DFT (r2SCAN) predicts that Co5Ti7B6 (P6/mmm, no. 191) has a bulk modulus of 192 GPa.

DFT (r2SCAN) gives VCrCo2Si2 (P21/m) a bulk modulus of 179 GPa.

DFT (r2SCAN) gives MgB12H9 (C2/m) a bulk modulus of 43 GPa.

DFT (PBEsol) gives Hf2Fe2BeSiH2 (C2/m) a bulk modulus of 171 GPa.

DFT (r2SCAN) gives Ta2Ti2N3 (R-3m, no. 166) a bulk modulus of 294 GPa.

r²SCAN+rVV10 predicts that InGa3As4 (P-43m) has a bulk modulus of 70 GPa.

r²SCAN+rVV10 gives LaNiPdCu (Pmma) a bulk modulus of 106 GPa.

r²SCAN+U predicts that MnTiIrO6 (P42nm) has a bulk modulus of 243 GPa.